{"formula": "corundum-type V2O3", "sg": "R-3c", "case": "H substituting for O, 8.33% H", "xc": "r²SCAN", "density of states within about 0.4 eV of the Fermi level [states/eV per atom]": 0.438, "spin polarisation near the Fermi level [%]": 98.71, "net spin moment of the cell [μB]": 17, "largest spin moment on one atom [μB]": 1.806}
{"formula": "Y2Rh2Zn (010) surface", "sg": "Immm", "case": "slab thickness = 11.6 Å", "xc": "HSE06", "theoretical band gap [eV]": 0.00}
{"formula": "Cu2Ag2TiTe4", "sg": "C2", "xc": "PBEsol", "energy of formation [eV per atom]": -0.25}
{"formula": "ZrPtSSe3", "sg": "Pm", "case": "two-dimensional structure, layer count 2", "xc": "r2SCAN+D3(BJ)-ATM", "remark": "doubtful", "mean electron mass [electron masses]": 0.42}